First-principles data

When the (001) surface of YInN2 in I41/amd (9.3 Å film) is calculated with LDA (remark: doubtful: it includes the strain energy of another functional's geometry), the specific surface energy is 1.27 J/m2.

We ran PBEsol on NiPtCd2Al8 in P2/m and found that its mean atomic volume is 18.0 Å³/atom.

We ran GLLB-SC on B4SbP3 in P-43m, #215 and found that its calculated VBM–CBM gap is 1.37 eV.

When IrTiO4 in Cmmm, #65 is calculated with MACE-MPA-0 (machine-learned potential), the K_0 is 207 GPa.

We ran r²SCAN on an ultrathin sheet of MoWAs2I2 (remark: doubtful) and found that its electron work function is 3.12 eV.

When the (11-20) surface of Zn4S3Te in P3m1 (9.8 Å film) is calculated with PBEsol, the conduction band minimum below the vacuum level is 3.60 eV.

We ran PBEsol+D3(BJ) on a neutral Sb vacancy in L-SbOF in Pnma (24-atom cell, from the pure elements) (remark: doubtful: it includes the strain energy of another functional's geometry) and found that its ΔE_f is 5.72 eV.

We ran MACE-MPA-0 (machine-learned potential) on InMo3Se3 in P6_3/m, #176 and found that its mean atomic volume is 23.0 Å³/atom.

When the (11-20) surface plane of wurtzite indium nitride in P6_3mc, #186 (thickness t = 7.2 Å) is calculated with r2SCAN0, the calculated lowest direct bandgap is 2.161 eV. When bulk InN (wurtzite, P63mc) is measured, the band gap is 0.7 eV (298 K, approximate).

We ran PBEsol on ZrGeSi in C2/c, #15 and found that its heat of formation is -0.65 eV atom⁻¹.

We ran PBEsol on a film with its surfaces parallel to the (001) planes of PdSi (palladium monosilicide) (thickness ≈ 12 Å, Ge substituted for the outermost Si) and found that its ⟨d_NN⟩ is 2.421 Å, its geometric thickness (center to center of the outermost atoms) is 11.37 Å and its shortest interatomic distance between a substituted site and the remainder of the film is 2.518 Å.

We ran PBE on SnPN3 in Amm2 and found that its mean atomic volume is 14.1 Å³/atom.